| crystal | symmetry | case | method | result |
|---|---|---|---|---|
| Ni6SbTe2 | I4mm, no. 107 | - | r²SCAN | density of states within about 0.2 eV of the Fermi level 0.656 states/eV per atom |
| CdAlS2F | P4/mmm | on the lattice of PbAlS2F | GGA-PBEsol | mean distance to the nearest neighbour 2.316 Å; mean distance from the Cd site to its 22 nearest neighbours 3.470 Å |